{"compound": "α-alumina", "system": "nitrogen dopant on an oxygen site next to a nitrogen dopant on an oxygen site, charge +1, spin 1/2, about C1 symmetry, nucleus: Al with 5 O at 1.84 to 1.98 Å and 1 N at 2.00 Å, 2.83 Å from the atom with the most spin", "method": "r2SCAN on HSE06 geometries", "remark": "the isotropic part lacks core polarization", "isotropic ²⁷Al HFCC [MHz]": 66.8, "b(²⁷Al) = (A_∥ − A_iso)/2 [MHz]": 6.54}
{"compound": "AlN (aluminum nitride)", "system": "silicon dopant on a nitrogen site, charge 0, spin 1/2, about C1 symmetry, nucleus: Al with 3 N at 1.85 to 1.89 Å and 1 Si at 2.26 Å, 2.26 Å from the atom with the most spin", "method": "r2SCAN on HSE06 geometries", "remark": "the isotropic part lacks core polarization", "isotropic ²⁷Al HFCC [MHz]": 88.5, "b(²⁷Al) = (A_∥ − A_iso)/2 [MHz]": 15.8}